r2SCAN meta-GGA predicts that beryllium oxide (P4$_{2}$/mnm) ((110) in-plane biaxial strain of +3%) (remark: without LO-TO splitting) has a highest optical phonon frequency at Γ of 954 cm^-1. When unstrained BeO (bromellite, P63mc) is measured, the highest zone-centre phonon is 1097 cm⁻¹ (Raman).

LAK gives B2 NiMn (Pm$\bar{3}$m) (+1.5% uniaxial strain parallel to [001]) a density of electronic states g(E) within roughly 0.2 eV on either side of the Fermi level of 0.414 states/eV per atom, an average v$_{F}$ of 4.713 10⁵ m/s, a spin polarization near the Fermi level of -25.07 %, a highest spin moment of any atom of 3.931 μB, an elastic strain energy of 1.213 meV per atom and a uniaxial tensile stress (negative in compression) of 1.983 GPa.

HSE06 hybrid DFT gives Gd$_{3}$AlC (Pm$\bar{3}$m) ((001) in-plane biaxial strain of -1.2%) a density of electronic states g(E) within roughly 0.2 eV on either side of the Fermi level of 0.296 states/eV per atom, a spin polarization near the Fermi level of -25.81 %, a highest spin moment of any atom of 7.033 μB, an elastic strain energy of 4.179 meV per atom and an average in-plane normal stress (+ tensile, − compressive) of -2.354 GPa.

MACE-MPA-0 (machine-learned potential) predicts that Sc$_{2}$Cu$_{2}$S$_{2}$TeSe (Cm) has a frequency of the lowest Γ-point optical mode (negative values denote imaginary frequencies) of 67.41 cm^-1.